* Ga₇P₄As₂Sb (space group R3m): PBE lattice constant a 4.013 Å, lattice constant c 68.94 Å, density 4.578 g/cm³, mean distance to the nearest neighbour 2.422 Å, shortest distance from Sb to its first shell of neighbours 2.571 Å, longest distance from Sb to its first shell of neighbours 2.677 Å
* ordered NiGe₀.₁₂₅Si₀.₈₇₅ (space group Pm), uniaxial strain ∥ [001]: +3.6%: PBEsol density of states within about 0.4 eV of the Fermi level 0.324 states/eV per atom
* ordered Hf₀.₅Zr₀.₅As₂ (space group Pmn2₁), +1.5% biaxial strain parallel to (100): PBE density of states within about 0.4 eV of the Fermi level 0.171 states/eV per atom
* ordered PtS₀.₇₅Se₁.₂₅ (space group P3m1), +2.4% biaxial strain parallel to (0001): r2SCAN+D3(BJ) strain normal to the (0001) plane -5.325 %
* InGaSSe (space group P6̄m2), +0.75% biaxial strain parallel to (0001): PET-OMAD-S+D3(BJ) (machine-learned potential) energy relative to the unstrained cell 0.843 meV/atom, mean in-plane stress, positive in tension 0.753 GPa
* Bi4Ti3O12 (space group C2/m), at 8 GPa: PBE longest distance from O to its first shell of neighbours 2.801 Å, change in volume -8.032 %
* Ru₅Rh (space group P3̄m1), -1.2% biaxial strain parallel to (0001): PET-OMat-S (machine-learned potential) energy relative to the unstrained cell 7.637 meV/atom, mean in-plane stress, positive in tension -7.537 GPa
* Si₂C₃ (space group I4̄m2), uniaxial strain ∥ [001]: -1.2%: Tersoff (force field) volume 9 Å³/atom
* Rb₂WF₄Cl₂ (space group P4/mmm): PBE density 4.074 g/cm³, mean distance to the nearest neighbour 2.486 Å, lattice constant a 4.231 Å, lattice constant c 11.43 Å, mean distance from the Rb site to its 8 nearest neighbours 3.223 Å
* Nb₇Co₆ (space group R3̄m), +4.5% biaxial strain in (0001), no Poisson relaxation: PBE mean distance to the nearest neighbour 2.606 Å, shortest distance from Co to its first shell of neighbours 2.527 Å, longest distance from Co to its first shell of neighbours 3.130 Å
* potassium antimonide (K₃Sb) (space group P6₃/mmc): PBE (remark: doubtful) hole mass (harmonic mean over directions) 1.481 m_e
* LaScSb₄ (space group Amm2): PBE energy of formation -0.7 eV/atom